harmonic transition-state theory on RPBE//rev-vdW-DF2 run on the reaction RuCp2* → Ru(Cp)* + (Cp)* on Ru(0001) precovered with 7.5 H per nm², 1.59 nm² cell (remark: DFT didn't follow the whole path; may be too fast, as any rise to the separated fragments isn't counted; the reactant is unbound in this method, so this means little) finished: log10 of the forward rate constant in s⁻¹ (200 °C) = -4.0, log10 of the forward rate constant in s⁻¹ (300 °C) = -1.1, log10 of the forward rate constant in s⁻¹ (400 °C) = 0.9
harmonic transition-state theory on optB88-vdW//rev-vdW-DF2 run on the reaction MoOF2* → MoOF* + F* on Mo(111) (remark: the same calculation in rev-vdW-DF2 missed its lab check on barriers) finished: log10 of the forward rate constant in s⁻¹ (200 °C) = 10.8, log10 of the forward rate constant in s⁻¹ (300 °C) = 11.2, log10 of the forward rate constant in s⁻¹ (400 °C) = 11.5, log10 of the backward rate constant in s⁻¹ (300 °C, per site at unit coverages) = 11.2
harmonic transition-state theory on RPBE//rev-vdW-DF2 run on formation of Mo(NH)* and HCl* from Mo(NH)Cl* and H* on the (001) facet of β-Mo2N terminated by both molybdenum and nitrogen (remark: the program warned about an electronic state; probably too high; only an estimate, as no saddle converged) finished: log10 of the forward rate constant in s⁻¹ (200 °C, per site at unit coverages) = -16.7, log10 of the forward rate constant in s⁻¹ (300 °C, per site at unit coverages) = -11.2, log10 of the forward rate constant in s⁻¹ (400 °C, per site at unit coverages) = -7.4, log10 of the backward rate constant in s⁻¹ (300 °C, per site at unit coverages) = 11.5
harmonic transition-state theory on RPBE//rev-vdW-DF2 run on surface dissociation step NH2* + * → NH* + H* on N/Ti-terminated TiN(100) finished: log10 of the forward rate constant in s⁻¹ (200 °C) = -4.2, log10 of the forward rate constant in s⁻¹ (300 °C) = -1.3, log10 of the forward rate constant in s⁻¹ (400 °C) = 0.7, log10 of the backward rate constant in s⁻¹ (300 °C, per site at unit coverages) = 7.3
harmonic transition-state theory on r2SCAN+rVV10//rev-vdW-DF2 run on scission of surface-bound CHC(C)O into surface-bound CCO and CH on Rh(211) (remark: the same calculation in rev-vdW-DF2 missed its lab check on barriers; the slab's lower magnetic state isn't used) finished: log10 of the forward rate constant in s⁻¹ (200 °C) = 3.8, log10 of the forward rate constant in s⁻¹ (300 °C) = 5.5, log10 of the forward rate constant in s⁻¹ (400 °C) = 6.7, log10 of the backward rate constant in s⁻¹ (300 °C, per site at unit coverages) = -0.7
harmonic transition-state theory on rev-vdW-DF2 run on surface reaction SiCl2F_ads → SiCl2_ads + F_ads on NiSi(010) terminated by both Ni and Si atoms (axis convention b < a < c) (remark: this method missed its lab check on barriers) finished: log10 of the forward rate constant in s⁻¹ (200 °C) = 8.0, log10 of the forward rate constant in s⁻¹ (300 °C) = 8.8, log10 of the forward rate constant in s⁻¹ (400 °C) = 9.4, log10 of the backward rate constant in s⁻¹ (300 °C, per site at unit coverages) = 3.7
harmonic transition-state theory on RPBE//rev-vdW-DF2 run on SiBrCl2* → SiCl2* + Br* on the Si-terminated NbSi2(10-12) surface finished: log10 of the forward rate constant in s⁻¹ (200 °C) = 10.9, log10 of the forward rate constant in s⁻¹ (300 °C) = 11.2, log10 of the forward rate constant in s⁻¹ (400 °C) = 11.4, log10 of the backward rate constant in s⁻¹ (300 °C, per site at unit coverages) = 7.0
harmonic transition-state theory on optB88-vdW//rev-vdW-DF2 run on reaction Ir(EtCp)(cod)* + H* → Ir(cod)* + EtCpH* on Al/Ir-terminated IrAl(110), EtCpH: 1-ethylcyclopentadiene, cod: 1,5-cyclooctadiene (remark: the same calculation in rev-vdW-DF2 missed its lab check on barriers; the path may rise further; a lower path, on which other bonds change too, may exist; only an estimate, as no saddle converged) finished: log10 of the forward rate constant in s⁻¹ (200 °C, per site at unit coverages) = -5.3, log10 of the forward rate constant in s⁻¹ (300 °C, per site at unit coverages) = -2.1, log10 of the forward rate constant in s⁻¹ (400 °C, per site at unit coverages) = 0.2, log10 of the backward rate constant in s⁻¹ (300 °C, per site at unit coverages) = -16.2
harmonic transition-state theory on r2SCAN+rVV10//rev-vdW-DF2 run on reaction Ir(cod)(Cp)* → Ir(cyclo[CCH2CH2CHCHCH2CH2CH])(Cp)* + H* on Ir(111), cod: 1,5-cyclooctadiene (remark: the same calculation in rev-vdW-DF2 missed its lab check on barriers) finished: log10 of the forward rate constant in s⁻¹ (200 °C) = 11.5, log10 of the forward rate constant in s⁻¹ (300 °C) = 11.6, log10 of the forward rate constant in s⁻¹ (400 °C) = 11.6, log10 of the backward rate constant in s⁻¹ (300 °C, per site at unit coverages) = -14.0, log10 of the reaction probability per collision from the gas (300 °C) = 0.0
harmonic transition-state theory on r2SCAN+rVV10//rev-vdW-DF2 run on decomposition of Ti(CH3)Cl2* into TiCl2* + CH3* on the Si-terminated (021) facet of TiSi2 in the C49 structure (cell axes a < c < b) (remark: the same calculation in rev-vdW-DF2 missed its lab check on barriers; the surface itself rearranges) finished: log10 of the forward rate constant in s⁻¹ (200 °C) = 10.4, log10 of the forward rate constant in s⁻¹ (300 °C) = 10.9, log10 of the forward rate constant in s⁻¹ (400 °C) = 11.2
harmonic transition-state theory on rev-vdW-DF2 run on fragmentation of surface-bound Al(CH3CH(CH3)O)Cl2 into AlCl2 and CH3CH(CH3)O adsorbates on the aluminum-terminated (110) facet of Al3Ti (remark: this method missed its lab check on barriers) finished: log10 of the forward rate constant in s⁻¹ (200 °C) = 3.9, log10 of the forward rate constant in s⁻¹ (300 °C) = 5.4, log10 of the forward rate constant in s⁻¹ (400 °C) = 6.6, log10 of the backward rate constant in s⁻¹ (300 °C, per site at unit coverages) = 9.2, log10 of the reaction probability per collision from the gas (300 °C) = 0.0
harmonic transition-state theory on rev-vdW-DF2 run on surface decomposition of CH2NH2* to CH2NH* + H* on the Al termination of θ-CuAl2(001) (remark: this method missed its lab check on barriers) finished: log10 of the forward rate constant in s⁻¹ (200 °C) = 5.0, log10 of the forward rate constant in s⁻¹ (300 °C) = 6.4, log10 of the forward rate constant in s⁻¹ (400 °C) = 7.4, log10 of the backward rate constant in s⁻¹ (300 °C, per site at unit coverages) = 0.7
harmonic transition-state theory on r2SCAN+rVV10//rev-vdW-DF2 run on the reaction Ru(acac)2(CO)2* → Ru(acac)2(CO)* + CO* on Ru/Si-terminated CsCl-type RuSi(110), acac: acetylacetonate (remark: the same calculation in rev-vdW-DF2 missed its lab check on barriers) finished: log10 of the forward rate constant in s⁻¹ (200 °C) = 10.1, log10 of the forward rate constant in s⁻¹ (300 °C) = 10.5, log10 of the forward rate constant in s⁻¹ (400 °C) = 10.8, log10 of the backward rate constant in s⁻¹ (300 °C, per site at unit coverages) = -3.6, log10 of the reaction probability per collision from the gas (300 °C) = -0.3
harmonic transition-state theory on rev-vdW-DF2 run on reaction SiCH3* → CH3* + Si* on Si-terminated tetragonal MoSi2(112) (remark: this method missed its lab check on barriers; the surface itself rearranges) finished: log10 of the forward rate constant in s⁻¹ (200 °C) = 2.2, log10 of the forward rate constant in s⁻¹ (300 °C) = 4.1, log10 of the forward rate constant in s⁻¹ (400 °C) = 5.4
harmonic transition-state theory on optB88-vdW//rev-vdW-DF2 run on PH3* -> PH2* + H* on PtSi(011) with Si termination, in the b < a < c setting (remark: the same calculation in rev-vdW-DF2 missed its lab check on barriers) finished: log10 of the forward rate constant in s⁻¹ (200 °C) = 9.3, log10 of the forward rate constant in s⁻¹ (300 °C) = 9.9, log10 of the forward rate constant in s⁻¹ (400 °C) = 10.3, log10 of the backward rate constant in s⁻¹ (300 °C, per site at unit coverages) = 1.4, log10 of the reaction probability per collision from the gas (300 °C) = -0.2
harmonic transition-state theory on optB88-vdW//rev-vdW-DF2 run on elementary step CH3NH* + * → CH2NH* + H* on Cu(111) (remark: the same calculation in rev-vdW-DF2 missed its lab check on barriers) finished: log10 of the forward rate constant in s⁻¹ (200 °C) = 2.5, log10 of the forward rate constant in s⁻¹ (300 °C) = 4.4, log10 of the forward rate constant in s⁻¹ (400 °C) = 5.7, log10 of the backward rate constant in s⁻¹ (300 °C, per site at unit coverages) = 6.4
harmonic transition-state theory on r2SCAN+rVV10//rev-vdW-DF2 run on the reaction SiCl2I2* → SiCl2I* + I* on Ni-terminated δ-Ni2Si(100) (axes b < a < c) (remark: the same calculation in rev-vdW-DF2 missed its lab check on barriers; the barrier may be too low, as DFT didn't follow the whole path) finished: log10 of the forward rate constant in s⁻¹ (200 °C) = 8.7, log10 of the forward rate constant in s⁻¹ (300 °C) = 9.4, log10 of the forward rate constant in s⁻¹ (400 °C) = 10.0, log10 of the reaction probability per collision from the gas (300 °C) = 0.0
harmonic transition-state theory on rev-vdW-DF2 run on elementary step AlH2(N(CH3)3)* → AlH(N(CH3)3)* + H* over the Al/Ni-terminated NiAl(110) slab (remark: this method missed its lab check on barriers) finished: log10 of the forward rate constant in s⁻¹ (200 °C) = 11.9, log10 of the forward rate constant in s⁻¹ (300 °C) = 12.1, log10 of the forward rate constant in s⁻¹ (400 °C) = 12.3, log10 of the backward rate constant in s⁻¹ (300 °C, per site at unit coverages) = 11.5
harmonic transition-state theory on rev-vdW-DF2 run on elementary step CH3CO* + * → CH3C* + O* on Ni(111) (remark: this method missed its lab check on barriers) finished: log10 of the forward rate constant in s⁻¹ (200 °C) = 2.9, log10 of the forward rate constant in s⁻¹ (300 °C) = 4.6, log10 of the forward rate constant in s⁻¹ (400 °C) = 5.8, log10 of the backward rate constant in s⁻¹ (300 °C, per site at unit coverages) = 0.3
harmonic transition-state theory on optB88-vdW//rev-vdW-DF2 run on the reaction Al(CH3CH(CH2)CH3)3F* → Al(CH3CH(CH2)CH3)2F* + CH3CH(CH2)CH3* on Al-terminated γ-TiAl(110) (remark: the same calculation in rev-vdW-DF2 missed its lab check on barriers) finished: log10 of the forward rate constant in s⁻¹ (200 °C) = 5.3, log10 of the forward rate constant in s⁻¹ (300 °C) = 6.7, log10 of the forward rate constant in s⁻¹ (400 °C) = 7.7, log10 of the backward rate constant in s⁻¹ (300 °C, per site at unit coverages) = 6.5
harmonic transition-state theory on rev-vdW-DF2 run on cyclo[CH(SiH3)CHCHCHCH]* → Cp(ads) + SiH3* on the Si-terminated (110) surface of Mo3Si (remark: this method missed its lab check on barriers) finished: log10 of the forward rate constant in s⁻¹ (200 °C) = 9.9, log10 of the forward rate constant in s⁻¹ (300 °C) = 10.5, log10 of the forward rate constant in s⁻¹ (400 °C) = 11.0, log10 of the backward rate constant in s⁻¹ (300 °C, per site at unit coverages) = 9.4, log10 of the reaction probability per collision from the gas (300 °C) = 0.0
harmonic transition-state theory on optB88-vdW//rev-vdW-DF2 run on CH3CHNCH3* -> CH3CNCH3* + H* on IrSi(011) with Si termination, in the b < a < c setting (remark: the same calculation in rev-vdW-DF2 missed its lab check on barriers) finished: log10 of the forward rate constant in s⁻¹ (200 °C) = 8.7, log10 of the forward rate constant in s⁻¹ (300 °C) = 9.3, log10 of the forward rate constant in s⁻¹ (400 °C) = 9.7, log10 of the backward rate constant in s⁻¹ (300 °C, per site at unit coverages) = 6.6, log10 of the reaction probability per collision from the gas (300 °C) = 0.0
harmonic transition-state theory on r2SCAN+rVV10//rev-vdW-DF2 run on CH3C(C)CH3* + O* → CH3C(C)CH2* + OH* on W(110) (remark: the same calculation in rev-vdW-DF2 missed its lab check on barriers) finished: log10 of the forward rate constant in s⁻¹ (200 °C, per site at unit coverages) = 0.3, log10 of the forward rate constant in s⁻¹ (300 °C, per site at unit coverages) = 2.5, log10 of the forward rate constant in s⁻¹ (400 °C, per site at unit coverages) = 4.1, log10 of the backward rate constant in s⁻¹ (300 °C, per site at unit coverages) = 7.6